First-principles data

amorphous In-Ga-Zn-O (In:Ga:Zn = 1:4:1), O atom (bonded to 2 Ga and 2 Zn; 3.45 Å from the defect) at interstitial H (charge +1; as a hydroxyl; nearest metals Ga at 2.4 Å, Zn at 2.5 Å, In at 2.6 Å, In at 2.8 Å and Zn at 3.4 Å) by r2SCAN (remark: not checked against measurements; a learned potential made the glass; without the cell's charged background, about 0.2 eV higher per unit of positive charge; with the core hole its sign may differ) -> O 1s binding energy shift without final-state effects, relative to the O average in the defect-free film 0.52 eV, initial-state oxygen 1s core-electron binding energy minus that of the same atom without the defect 0.16 eV
gas-phase ligand exchange Ni(EtCp)2 + AlCl3 → Ni(EtCp)Cl + Al(EtCp)Cl2 by transition-state theory with Eckart tunneling on ωB97M-V//ωB97X-D3(BJ) (remark: not checked against measurements; overstated, as the saddle lies below the reactants) -> log10 P_rxn (per collision, T = 100 °C, high-pressure limit) -6.0, log10 P_rxn (per collision, T = 200 °C, high-pressure limit) -4.5, log10 P_rxn (per collision, T = 300 °C, high-pressure limit) -3.8, log10 P_rxn (per collision, T = 400 °C, high-pressure limit) -4.0
N on O's site near the interface of amorphous Al2O3 on amorphous InGaZnO4, 2.6 Å into the amorphous Al2O3 from interface 2, at a site bonded to 2 Al by HSE06 (remark: one site in one model; shallow levels aren't counted; includes a wider rearrangement of the stack; a more oxidized form may be more stable; a charge that is stable in HSE06 wasn't tried in r2SCAN; its depth differs with its charge) -> stable charge state at the VBM of amorphous InGaZnO4 5 e, most stable charge state when EF lies at the CBM of a-InGaZnO4 0.00 e
single O2 molecule on unsupported monolayer h-BN with a naphthalene-shaped ten-atom nanopore whose 8 edge atoms are singly H-passivated, the relaxed defect's two sides differ, and one is called the upper, in its physisorption well on the upper side by r²SCAN+rVV10 (remark: the molecule can also react with the sheet) -> maximum displacement of the membrane atoms 0.41 Å, total spin magnetic moment 2 μB
amorphous In-Ga-Zn-O (In:Ga:Zn = 10:1:1), In atom (bonded to 6 O; 3.70 Å from the defect) at interstitial H (charge -1; as a hydroxyl; nearest metals Zn at 2.5 Å, In at 2.6 Å, In at 2.8 Å, In at 2.9 Å and In at 3.3 Å) by HSE06 on r²SCAN geometries (remark: such values missed their lab check, which had only other elements; a learned potential made the glass; it may ionize in a larger cell; metals trap two of the electrons, and in HSE06 such forms are almost never as stable as charge +1) -> C_Q(¹¹⁵In) -149 MHz
a free-standing (0001) film of 4 cation layers cut from hexagonal (P-3m1) La2O3, indexed on a 3.9 × 3.9 × 6.1 Å cell, 2×2 cell, with 1 × (3 O replaced by 2 N) on each face per 53 Å² cell by r²SCAN+rVV10 (remark: not checked against measurements) -> expansion (+) or contraction (−) of the 1–2 cation layer spacing relative to bulk (numbering starts at the outermost layer, both faces averaged) 0.1 %, expansion (+) or contraction (−) of the 2–3 cation layer spacing relative to bulk (numbering starts at the outermost layer, both faces averaged) 0.8 %
gaseous ScPhCl2, name: dichloro(phenyl)scandium by G0W0@ωB97X-D3(BJ)//ωB97X-D3(BJ) (remark: not checked against measurements) -> EB of occupied level 1 (numbered from the HOMO, degenerate levels grouped) 9.7 eV, EB of occupied level 2 (numbered from the HOMO, degenerate levels grouped) 9.8 eV, EB of occupied level 3 (numbered from the HOMO, degenerate levels grouped) 9.9 eV, EB of occupied level 4 (numbered from the HOMO, degenerate levels grouped) 11.5 eV, EB of occupied level 5 (numbered from the HOMO, degenerate levels grouped) 11.7 eV, EB of occupied level 6 (numbered from the HOMO, degenerate levels grouped) 12.1 eV
amorphous HfO2 on an amorphous Al2O3 substrate, O atom (bonded to 3 Al at 1.77 to 1.83 Å; 2.3 Å from the defect's centre; 3.7 Å into the amorphous Al2O3 from the interface) at an O vacancy (charge 0; 3.1 Å into the amorphous Al2O3 from the interface) in a stack by HSE06 ΔSCF (remark: atoms' shifts narrowly missed their lab check; one small model of the interface) -> EB − ⟨EB⟩ for O 1s (average taken inside the amorphous Al2O3 without the defect) 0.15 eV
B+Y co-substituted AlN in the zinc blende structure (cation site fractions: B 4.17%, Y 4.17%), stress-free, one quasi-random Al44B2Y2N48 cell by r²SCAN+rVV10 (remark: not checked against measurements) -> cell parameter a 4.373 Å
reaction Ir(C2H4)2(acac)* → Ir(C2H4)2* + acac* on Ir(211) precovered with 7.7 O per nm², 1.82 nm² cell, acac: acetylacetonate by optB88-vdW//rev-vdW-DF2 (remark: the same calculation in rev-vdW-DF2 missed its lab check on clean surfaces' barriers; the barrier may be too high, as the path starts above the reactants' lowest state; only an estimate, as no saddle converged) -> activation barrier relative to the adsorbed reactant 1.89 eV, transition-state energy relative to the gas-phase reactant -0.54 eV, ΔΔE_TS (covered − clean, each vs. gas phase) 2.64 eV
hydrogen adatom on the (211) face of rhodium with a pre-existing C5H5 adlayer of 1.7 rings per nm², 1.78 nm² cell by RPBE//rev-vdW-DF2 (remark: the same calculation in rev-vdW-DF2 missed its lab check on clean surfaces; the search may have missed a lower arrangement of the layer; the clean surface's cell may differ in width) -> weakening of adsorption relative to the clean surface (positive if weaker) -0.03 eV
dissociation of cyclic CH(SiI2)CHCHCHCH* into (Cp)* + SiI2* on Si/Ti-terminated Ti5Si3(0001) by harmonic transition-state theory on r²SCAN+rVV10//rev-vdW-DF2 (remark: the same calculation in rev-vdW-DF2 missed its lab check on barriers; run without spin, with rev-vdW-DF2's change with spin added; the program warned about an electronic state) -> log10 of the reverse rate constant in s⁻¹ at 300 °C, per site at unit coverages -9.3
amorphous InGaZnO4, O atom (neighbours Ga at 1.94 Å (which has 5 O), Zn at 1.97 Å (4 O), In at 2.20 Å (5 O), In at 2.33 Å (4 O); 2.62 Å from the defect) at an O vacancy with one H 2.5 Å away (charge 0; as H on metal; the missing O was bonded to 2 In and 2 Zn; the metals nearest to the vacant site are In at 2.3 Å, Zn at 2.4 Å, Zn at 2.4 Å, In at 2.8 Å and Zn at 2.9 Å) by HSE06 on r²SCAN geometries (remark: not checked against measurements; a learned potential made the glass; it may ionize in a larger cell; this form is never the stable one in HSE06) -> one-third of the trace of the ¹⁷O hyperfine tensor -107 MHz, principal ¹⁷O HFCC (smallest in magnitude) -99.0 MHz, ¹⁷O hyperfine coupling Ayy (intermediate-magnitude principal value) -99.0 MHz, largest-magnitude principal value of the ¹⁷O hyperfine tensor -124 MHz
Ga+La co-substituted AlN in the zinc blende structure (cation site fractions: Ga 4.17%, La 4.17%), stress-free, one quasi-random Al44Ga2La2N48 cell by r²SCAN+rVV10 (remark: the same calculation in HSE06 missed its lab check) -> theoretical E_gap (counting any defect levels) 3.30 eV
4H-SiC, O_i–Be_Si pair, 4H polytype, charge 0, on the Si site with 4 C at 1.89 to 1.90 Å, atom: C with 1 O at 1.58 Å and 3 Si at 1.86 to 2.00 Å, 1.6 Å from the defect by r2SCAN -> ground-state partial charge on carbon from Bader analysis -1.59 e, change in C Bader charge relative to the perfect crystal 1.14 e
InN (P63mc) with Se on 2.78% of the N sites (8.9×10²⁰ cm⁻³), periodic array of neutral dopants, at the undoped r2SCAN lattice, no spin-orbit coupling by LAK on r²SCAN geometries (remark: not checked against measurements) -> EF relative to the CB edge 1.503 eV
hydroxyl-terminated α-Al2O3(0001) (15.3 μ-OH/nm²), band of the rock of CH3 bonded to Si (the 2nd highest in wavenumber of 3 such; 2 modes per cell) at the reacting site before the step O-SiMe3* + AlMe3 → O-AlMe2* + SiMe4 (earlier: SiMe3(NMe2) binds at O-H and loses NMe2 as HNMe2), 1.4 nm² cell by rev-vdW-DF2 (remark: not checked against measurements) -> IR intensity per cell with the field normal to the surface 2.9 km/mol
NiSi2(375) surface, fluorite structure, unreconstructed, terrace ending in a whole Si-Ni-Si layer, vicinal to (111), second lowest-energy edge termination in PBEsol at midway chemical potentials, whose least coordinated atom is Si with 5 neighbours, stoichiometric by PBEsol (remark: not checked against measurements) -> workfunction 4.82 eV
aqueous oxidation of the Si-Sb bond of Si(OH)3-SbH2 (a cluster model of antimony-doped silicon) by HO2⁻, 3 further explicit waters, etchant at 1 mol/L, multistep oxidation by ωB97M-V/C-PCM//B3LYP-D4 (remark: this method missed its lab check; the change with temperature is unreliable) -> per-bond log10 TST rate (rate in s⁻¹) for 1 M etchant at T = 80 °C 7.5
wurtzite AlN co-doped with Mg (16.7% of cation sites) and Si (16.7% of cation sites), (0001) film at -1% biaxial strain, one quasi-random Al32Mg8Si8N48 cell by HSE06 on r²SCAN+rVV10 geometries (remark: this method missed its lab check) -> theoretical E_gap (counting any defect levels) 4.37 eV
Ge_i near the HfO2/SiO2/Si0.75Ge0.25(001) interface (Si0.75Ge0.25 strained to Si), 0.9 Å into the Si0.75Ge0.25 from interface 4, the lower (001) face of Si0.75Ge0.25 against SiO2, bonded to 3 O at charge +2, bonded to 2 Si at charge -1 by HSE06 (remark: one site in one model; one charge is only metastable; this method missed its lab check) -> thermodynamic charge transition level ε(0/-1) referenced to the Si0.75Ge0.25 valence band maximum 1.69 eV, distance below the Si0.75Ge0.25 CBM of the Fermi level at which charge states 0 and -1 have equal formation energy -0.78 eV, 0/-1 CTL referenced to the VBM of amorphous HfO2 5.19 eV, depth of the (0/-1) defect level below the conduction band edge of amorphous HfO2 0.36 eV, 0/-1 CTL referenced to the VBM of amorphous SiO2 5.76 eV, depth of the (0/-1) defect level below the conduction band edge of amorphous SiO2 1.71 eV
tetragonal GeO2, Ir_Ge, in its lowest form at each charge by HSE06 (remark: the supercell may bias an open shell's anisotropy; not checked against measurements) -> (0/-1) charge transition level above the VBM at -1.5% hydrostatic volume change 2.858 eV, (0/-1) charge transition level above the VBM at +1.5% hydrostatic volume change 2.757 eV, (0/-1) charge transition level above the VBM at -2% biaxial strain in the (001) plane 2.934 eV, (0/-1) charge transition level above the VBM at +2% biaxial strain in the (001) plane 2.713 eV, CTL (0/-1) referenced to the valence band edge at -1% strain, uniaxial loading along [100] 2.827 eV, CTL (0/-1) referenced to the valence band edge at +1% strain, uniaxial loading along [100] 2.796 eV
amorphous In-Ga-Zn-O (In:Ga:Zn = 3:1:2), O atom (bonded to 1 In, 1 Ga and 1 Zn; 2.86 Å from the defect) at an O vacancy (charge +2; the missing O was bonded to 1 In, 2 Ga and 1 Zn; nearest metals Zn at 2.2 Å, Ga at 2.3 Å, Ga at 2.4 Å, In at 2.5 Å and Zn at 3.4 Å) by r2SCAN (remark: not checked against measurements; a learned potential made the glass; without the cell's charged background, about 0.2 eV higher per unit of positive charge; with the core hole its sign may differ) -> O 1s binding energy shift without final-state effects, relative to the O average in the defect-free film 0.14 eV, initial-state oxygen 1s core-electron binding energy minus that of the same atom without the defect 0.42 eV
AlCpCl2 adsorbed on Al/Cu-terminated θ-CuAl2(101) by RPBE//rev-vdW-DF2 (remark: the same calculation in rev-vdW-DF2 missed its lab check) -> adsorption energy E_ads (negative = bound) -0.42 eV, energy of formation from Al(s), CH4(g), HCl(g) and H2(g) 4.00 eV